Simulation summary

## monoclinic V6C5 [C2/m]
DFT-r2SCAN results
mean bond length between the V site and its 5 nearest neighbours: 2.048 angstrom